Calculated properties

- inward diffusion of C at the Sc-terminated ScSi(010) surface, axes c < a < b, 1.7 C atoms/nm², from its most stable site up to 2.15 Å deep to that 2.15 to 4.3 Å deep: r2SCAN+rVV10 + harmonic transition-state theory on rescaled rev-vdW-DF2 geometries and vibrations (remark: not checked against measurements; a host atom moved far off its site) decadic logarithm of the 200 °C rate coefficient in s⁻¹ -5.3, decadic logarithm of the 300 °C rate coefficient in s⁻¹ -2.2, decadic logarithm of the 400 °C rate coefficient in s⁻¹ 0.0
- ferroelectric LiNbO3 [R3c], Ag on Nb's site: HSE06 hybrid DFT lower limit of the stable charge states -4 e
- gas-phase ion-pair formation e⁻ + MgCp(NCO) → MgCp⁺ + NCO⁻ + e⁻: CCSD(T)//ωB97X-D3(BJ) (remark: not checked against measurements) thermochemical reaction threshold ΔE(0 K) 7.93 eV
- hydroxyl-covered monoclinic HfO<sub>2</sub>(001) with 7.6 bridged OH groups per nm², band of the O-H stretch of weakly hydrogen-bonded OH bonded to two Hf (one mode per cell) at the reacting site after the step O-H* + MoO2Cl2 → O-MoO2Cl* + HCl, 1.1 nm² cell: r2SCAN+rVV10 (remark: not checked against measurements; the product may have lower forms) per-cell infrared absorption intensity for light polarized normal to the surface 33 km/mol
- GaAl<sub>7</sub>N<sub>8</sub> [Cm], Re-on-Al substitution (ReAl), an ordered alloy, on the 4b site with 4 N neighbours at a mean 1.89 Å: r2SCAN with HSE06 band edges no-phonon line energy for electron trapping by the defect in charge state +2 2.81 eV, lattice relaxation energy for electron capture by the +2 charge state 0.66 eV, mean phonon energy E<sub>ph</sub> for capture of an electron by the +2 charge state 81 meV, S (Huang–Rhys, lower bound) for e⁻ capture at q = +2 8.1, classical energy barrier to non-radiative electron capture by the defect in charge state +2 1.75 eV, emission bandwidth at room temperature for electron capture by a center of charge +2 0.57 eV
- the fifth transition state in the aqueous cleavage of the Ge-O bond of Ge(OH)F2-OSiH3 (a cluster model of SiGe's oxide) by F⁻, 3 further explicit waters, etchant at 1 mol/L, associative path; at this point: Ge-O breaks: ωB97M-V/SMD//B3LYP-D4 Ge(central)–O(leaving) Wiberg index 0.08, intrinsic atomic orbital (IAO) charge on the Ge center 1.83 e, net atomic charge of the leaving O from IAO population analysis -0.90 e
- aqueous GeH(SiH<sub>3</sub>)<sub>2</sub>-OH + HF<sub>2</sub>⁻ reaction (Ge–O cleavage, SiGe cluster model), 3 further explicit waters, etchant at 1 mol/L, an alternative to the lowest path found, associative path: LC-ωPBE-D3(BJ)/SMD//B3LYP-D4 (remark: this method missed its lab check; rough, as a constrained structure stands in for a saddle) Gibbs free energy of activation ΔG‡ at 25 °C for the greatest climb from the reactants or any previously reached minimum 54.6 kJ mol⁻¹
- uncovered (0001) face of ruthenium, band of the antisymmetric Ru-N stretch of N bonded to C and three Ru (2 modes per cell) at the reacting site after the step NMe2* → NMe* + CH3* (earlier: NMe2 is adsorbed alone), 1.0 nm² cell: r2SCAN+rVV10 (remark: such values missed their lab check in r2SCAN+rVV10; the product may have lower forms) lowest harmonic frequency in the band 476 cm^-1, upper end of the band's harmonic frequency range 485 cm^-1
- amorphous In-Ga oxide (In:Ga = 2:1), O atom (neighbours Ga at 2.00 Å (which has 5 O), In at 2.03 Å (5 O), In at 2.22 Å (6 O); 2.71 Å from the defect) at an O vacancy (charge 0; the missing O was bonded to 2 In and 1 Ga; nearest metals In at 1.7 Å, Ga at 1.9 Å, In at 2.4 Å, In at 3.4 Å and In at 3.4 Å): LAK ΔSCF on r2SCAN geometries (remark: not checked against measurements; a learned potential made the glass; it may ionize in a larger cell) O 1s chemical shift in binding energy, referenced to the average of all O sites in the defect-free film -0.53 eV
- SiH3Cl adsorbed on Si-terminated NbSi2(10-12) precovered with 7.8 CH3O per nm², 1.53 nm² cell: RPBE//rev-vdW-DF2 (remark: the same calculation in rev-vdW-DF2 missed its lab check on clean surfaces; the surface itself rearranges; an adsorbed state may be short-lived; it may split as it lands) surface binding energy of the adsorbate, E<sub>b</sub> (negative if bound) 0.12 eV
- TiN(100) surface without adsorbates, reaction TaCl5 → TaCl4* + Cl* (dissociative adsorption), 1.16 nm² cell: rev-vdW-DF2//r2SCAN+rVV10 (remark: r2SCAN+rVV10 missed its lab check on barriers) activation barrier relative to the adsorbed state 1.03 eV, E<sub>TS</sub> relative to separated reactants -3.05 eV, reverse barrier 0.97 eV
- a-In-Ga-O (cation ratio In:Ga = 1:5), O atom (bonded to 3 Ga; 2.76 Å from the defect) at interstitial H (charge -1; as H on metal; nearest metals Ga at 1.5 Å, Ga at 2.7 Å, Ga at 2.9 Å, In at 3.2 Å and Ga at 3.3 Å): r2SCAN meta-GGA (remark: such values missed their lab check; a learned potential made the glass; usually not the lowest form at this charge; includes a lasting rearrangement of the glass) ¹⁷O NMR quadrupolar coupling parameter C_Q 5.96 MHz, quadrupolar asymmetry 0.21